orthorhombic Na₂FeO₃ (Cmc2₁) ((001)-plane biaxial strain: -0.5%) was studied in LDA+U, where its largest atomic spin magnetic moment equals 3.193 Bohr magnetons, its strain energy equals 0.240 meV per atom and its ⟨σ_∥⟩ (tension positive) equals -0.558 GPa.

monoclinic KNa₅NiO₄ (Cc) was studied in PBE+U, where its largest atomic spin magnetic moment equals 1.720 Bohr magnetons.

NaMn3Co4O12 (Im-3) was studied in PBE+U, where its largest atomic spin magnetic moment equals 3.920 Bohr magnetons.

rhombohedral Y₄Ni₉Ga₅ (R3̄m) was studied in GGA-PBE, where its largest atomic spin magnetic moment equals 0.000 Bohr magnetons.